Formula; Space group; Method; Reflectance at 450 nm [%]; Reflectance at 550 nm [%]; Reflectance at 633 nm [%]; Reflectance at 650 nm [%]
RuBr3; P6_3/mcm; r2SCAN+rVV10; 31; 27; 25; 24
Sc4PTeSe2; P2/m; DFT (r2SCAN); 25; 24; 30; 31
MgRh2P; Cmcm; DFT (r2SCAN); 42; 40; 41; 42
LuNi2O4; Fd-3m; r2SCAN+U; 5; 28; 30; 29
Mg3Si2; C2/c; DFT (r2SCAN); 65; 61; 56; 55
La2PdCu4Ga3; P-4m2; DFT (r2SCAN); 51; 56; 63; 62
Cu4Zn4Al; I4/mmm; DFT (r2SCAN); 69; 69; 72; 72
MgPd14Sb; P4/mmm; DFT (r2SCAN); 59; 64; 67; 68
Ir4PdIn5; P4/mmm; DFT (r2SCAN); 43; 46; 51; 52
CaRh6Sn3Si; P-6m2; DFT (r2SCAN); 51; 53; 54; 55
Zn6As5; R-3c; DFT (r2SCAN); 48; 43; 38; 37
BaLaMg2Rh; P4/mmm; DFT (r2SCAN); 47; 50; 50; 50
CaRh2Ga5; Immm; DFT (r2SCAN); 57; 60; 60; 59
HfZr2Ni2Pd2P4; Pm; DFT (r2SCAN); 46; 48; 51; 52
ordered MgGa0.5Al0.5; P2_1/m; DFT (r2SCAN); 75; 70; 65; 65
CaRhIr2B2; Cmmm; DFT (r2SCAN); 42; 47; 43; 43
VAgAl; P4/nmm; DFT (r2SCAN); 52; 51; 53; 52
Mg4AgAu; C2/m; DFT (r2SCAN); 79; 77; 76; 76
ThHfCo2H6; R-3m; DFT (r2SCAN); 37; 38; 36; 36
TiSnSe4; P2/m; r2SCAN+rVV10; 28; 28; 37; 37
Sr2Zn4Ga3Ge; P-4m2; DFT (r2SCAN); 52; 54; 49; 50
SmAsSe; P4/nmm; DFT (r2SCAN); 21; 38; 56; 58
La2YSb3; Immm; r2SCAN+rVV10; 38; 38; 37; 37
hexagonal Mn5Si3; P6_3/mcm; DFT (r2SCAN); 49; 51; 54; 54